Computed values

GGA-PBEsol gives the band of the Hf-O stretch of OH bonded to Hf and In (mixed with the In-O stretch of OH bonded to Hf and In; one mode per cell) at the reacting site after the step O-HfCl3* + H2O → O-HfCl2(OH)* + HCl (earlier: HfCl4 binds at O-H and loses Cl as HCl) on a-InGaZnO4 with 6.9 surface OH sites per nm² (lateral cell size 1.2 nm²) (remark: not checked against measurements; one small patch, and a learned potential made the glass; other bonds also changed, which the equation doesn't show; the product may have lower forms; less sure, as it couples to atoms that were held) an IR intensity per cell with the field normal to the surface of 17 km/mol.
HSE06-D3(BJ)//r²SCAN+rVV10 predicts that the reaction AsH2C(CH3)3(g) → AsHC(CH3)3* + H* (dissociative adsorption) at the two atoms of one dimer (bare Ge and bare Ge) on otherwise Cl-covered Ge(001) with a (2×1) reconstruction (2.56 nm² slab cell) (remark: not checked against measurements) has an adsorption energy of the reactant before it reacts (negative values mean binding) of -2.12 eV and a reaction energy relative to the separated reactants of -2.07 eV.
optB88-vdW//rev-vdW-DF2 predicts that the elementary step NH3* → NH2* + H* on Ru(10-15) precovered with 1.8 cyclopentadienyl groups per nm² (simulation cell of 1.69 nm² in the surface plane) (remark: the same calculation in rev-vdW-DF2 missed its lab check on clean surfaces' barriers; any barrier to entering the layer is left out) has an energy of the activated complex relative to the reactant in the gas phase of -0.13 eV.
DD-PBE0 on HSE06 geometries gives Pd at the Ga position in cubic GaAs (charge -1, spin 1, about C3v symmetry, nucleus: As with 4 Ga at 2.44 to 2.45 Å, 6.25 Å from the atom with the most spin, mean of 3 alike) (remark: the ground state is unsure; sensitive to the k-mesh; rough, as it's sensitive to the k-mesh) a ⁷⁵As nuclear quadrupole coupling constant of -8.23 MHz.
r²SCAN+rVV10//rev-vdW-DF2 gives SiH2(ads) → SiH(ads) + H(ads) on Ti5Si3(0001) with mixed Si/Ti termination (remark: the same calculation in rev-vdW-DF2 missed its lab check; run without spin, with rev-vdW-DF2's change with spin added; the program warned about an electronic state; the barrier may be too low, as DFT didn't follow the whole path) a reaction barrier measured from the adsorbed reactant of 0.35 eV.
r²SCAN-D4/SMD//B3LYP-D4 gives the cleavage of the Ge–Ge bond in Ge(GeH3)(OH)2-GeH3 (Ge cluster model) by F⁻ in aqueous solution (6 additional explicit H₂O, etchant at 1 mol L⁻¹, associative reaction path) (remark: this method missed its lab check; the change with temperature is unreliable; ωB97M-V's barriers for Ge and SiGe are far above those from measured etch rates) a log10 of the Eyring rate constant per bond (s⁻¹) at 80 °C and 1 M etchant of -3.5.
LAK ΔSCF on r²SCAN geometries gives an O atom (of a hydroxyl; neighbours Ga at 1.84 Å (which has 4 O), Zn at 2.00 Å (4 O); H at 0.973 Å; 0.97 Å from the defect) at interstitial H (charge +1; as a hydroxyl; nearest metals Ga at 2.5 Å, Zn at 2.6 Å, Ga at 3.2 Å, Zn at 3.3 Å and Ga at 3.3 Å) in amorphous gallium zinc oxide with an atomic Ga:Zn ratio of 2:1 (remark: a learned potential made the glass; includes a lasting rearrangement of the glass; without the cell's charged background, about 0.2 eV higher per unit of positive charge) an O 1s binding energy relative to the average for oxygen in the defect-free film of 1.60 eV.
HSE06-D3(BJ)//r²SCAN+rVV10 gives the etch step F2(g) → F (on a further H) + F (on the site's own Si), with the surface's Si-Si (the named bond) and Si-H parted, which frees HF, with the surface's Si-Si formed (the first reaction of F2 near the Si-Si back bond of (*Si)(*SiH)2SiF) on hydrogen-terminated silicon (110) with one Si-H bond per top-layer atom (periodic slab with a lateral area of 1.25 nm²) (remark: its k-points omit Γ, so the gap may be too wide) a calculated HOMO–LUMO gap of the thin slab before the step, including surface states of 2.51 eV, a HOMO level of the slab before the etch step (E_vac = 0) of -5.70 eV, a vacuum-referenced lowest unoccupied eigenvalue of the slab prior to the step of -3.18 eV and a calculated thin-slab band gap including surface states with the products adsorbed of 2.31 eV.
r²SCAN+rVV10 with PBEsol's Born charges and ε∞ gives perovskite SrZrO3 with 1 Al for Zr and 1 F for O in 8 formula units (lowest arrangement found, stress-free, space group P1, pseudocubic axes a ≤ b ≤ c, single domain at 0 K and fixed strain) (remark: this method missed its lab check; the cell is polar, so this may be a frozen ferroelectric's response) a lowest principal value of the static dielectric constant κ of 27.2, a middle eigenvalue of the static dielectric tensor of 29.4 and a largest principal component of the total (electronic + ionic) static dielectric tensor of 43.6.
r²SCAN gives an In atom (bonded to 6 O; 2.71 Å from the defect) at interstitial H (charge +1; as a hydroxyl; nearest metals In at 2.6 Å, In at 2.7 Å, In at 2.7 Å, Zn at 2.8 Å and In at 2.9 Å) in amorphous indium zinc oxide with an atomic In:Zn ratio of 2:1 (remark: not checked against measurements; a learned potential made the glass; includes a lasting rearrangement of the glass; without the cell's charged background, about 0.2 eV higher per unit of positive charge; with the core hole its sign may differ) an initial-state chemical shift of the In 1s binding energy from its mean in the defect-free film of -0.26 eV and an In 1s BE shift (initial state only, same atom, defective minus pristine) of 0.05 eV.
RPBE//r²SCAN+rVV10 predicts that the reaction Zr(OCH3)2* + F* + CH3OH(g) → Zr(OCH3)3* + HF(g) at a top Zr atom (originally bonded to 6 F) on β-ZrF4(-111) (1.80 nm² cell) (remark: not checked against measurements; a state may be metastable) has an energy change on ligand uptake of 0.81 eV.
HSE06 predicts that the Be–B complex (Be_{B}–B_{N}) in h-BN in P63/mmc (at the measured lattice, charge 0, spin 1/2, about Cs symmetry, nucleus: N with 3 B at 1.45 Å, 3.3 Å from the atom with the most spin) has an isotropic part of the nitrogen-14 hyperfine tensor of 2.29 MHz, a ¹⁴N anisotropic hyperfine constant b (A∥ = a + 2b) of 0.68 MHz, a ¹⁴N nuclear quadrupole coupling constant of -0.05 MHz, a Voronoi spin population of the atom of 0.013 electrons, an atomic s spin population ρs (PAW sphere) of 0.001 electrons and a p-orbital spin population in the atom's PAW sphere of 0.007 electrons.
TASK on r²SCAN+rVV10 geometries predicts that 2H-MoS2 (P63/mmc) with Re on 2% of the Mo sites (3.7×10²⁰ cm⁻³) (bulk layered crystal, periodic array of neutral dopants, at the undoped r2SCAN+rVV10 lattice, no spin-orbit coupling) (remark: not checked against measurements; its carriers are neither clearly free nor bound) has a total magnetic moment per dopant of 0.33 μB, an on-site magnetic moment of rhenium of 0.12 μB and a mag. moment on the atoms bonded to Re of 0.01 μB.
r²SCAN+rVV10//rev-vdW-DF2 predicts that the reaction Al(hfac)Cl* → Al(hfac)* + Cl* on Al/Cu-terminated θ-CuAl2(101) (hfac: hexafluoroacetylacetonate) (remark: the same calculation in rev-vdW-DF2 missed its lab check) has a reaction barrier measured from the adsorbed reactant of 0.52 eV.
r²SCAN molecular dynamics predicts that the Te PKA in Sb2Te3 (tetradymite, 3 Sb neighbours, 140 atoms, 0 K, r2SCAN+rVV10 lattice, kick direction [0.93 -1 0.07 0.06], 19° off the nearest bond, impact parameter 1.0 Å at the Sb atom 2.8 Å downstream, one simulation after a 18.8 eV kick) has an elapsed time t at peak PE of 256.4 fs, a distance between the recoiling atom and its original site at the time of maximum PE of 3.75 Å, a closest approach between any two antimony atoms in the cell of 2.93 Å, a minimum Sb–Te distance reached in the cell of 2.01 Å and a closest approach between any two tellurium atoms in the cell of 2.53 Å.
binary-encounter-Bethe (BEB) theory on Hartree-Fock orbitals with an ωB97M-V threshold predicts that gaseous GeH3(NCO) (name: (isocyanato)germane) (remark: this method missed its lab check) has a maximum total ionisation cross section by electron impact of 8.14 Å².